Q: What does PBEsol give for Cd7S5Se2 (space group R3m, #160)?
A: The formation enthalpy is -0.62 eV/atom.

Q: What does SOGGA11 give for Rb2CaCd2Te4 (space group C2/m)?
A: The volume is 42.9 Å^3/atom.

Q: What does r2SCANh give for Ag4Sn2SeS3Te2 (space group P1)?
A: The theoretical band-gap energy is 1.10 eV.

Q: What does PET-OMat-S (machine-learned potential) give for Sc3In3GaN7 (space group R3m)?
A: The lowest optical phonon frequency at Γ (imaginary shown as negative) is 63.32 cm⁻¹.